Calculated properties

zinc-blende CdTe, point defect Hf_Cd, charge +2, atom: Cd with 4 Te at 2.81 to 2.98 Å, 4.7 Å from the defect by r2SCAN ΔSCF (remark: such values missed their lab check, which had only other elements) => Cd 3d BE shift vs. pristine crystal 0.57 eV, initial-state component of the cadmium 3d XPS chemical shift, referenced to the defect-free host 0.58 eV, final-state contribution to the Cd 3d core-level shift relative to the perfect crystal -0.01 eV